DFT results

We ran r2SCAN+rVV10+SOC on Ag1 Ge1 Rh1 S4 (Imma) (lattice fixed to that of AgRhSnS4) and found that its calculated energy band gap is 0.8 eV. We ran r2SCAN meta-GGA on the La-Y compound LaY4 (I4/m) (remark: doubtful) and found that its bulk resistivity at room temperature is 196 uOhm cm. When HgSn2ZnTe4 (mercury tin zinc telluride) (C2/m) is calculated with SOGGA, the formation energy from the elements is -0.2 eV atom⁻¹. We ran r2SCAN meta-GGA on Ti5Cu3 (P4/mmm) and found that its bulk resistivity at room temperature is 42 uOhm cm. When FeSi-type cobalt monosilicide (+3% strain applied along the [111] axis) is calculated with MACE-MPA-0 (machine-learned potential), the lowest ω_opt(Γ) (< 0 if imaginary) is 163.2 1/cm. When LuHfN (lutetium hafnium nitride) (P-6m2) (lattice fixed to that of ScHfN) is calculated with rMS-RPBEl, the density of states within about 0.2 eV of the Fermi energy is 0.345 states/eV per atom. We ran DFT-LDA on Cl2 Co3 I1 N1 (Pm) (remark: doubtful) and found that its atomic volume is 16 A^3/atom. When Al1 Br3 Cl3 Rb1 (P1) is calculated with r2SCAN meta-GGA, the formation energy from the elements is -1.4 eV atom⁻¹.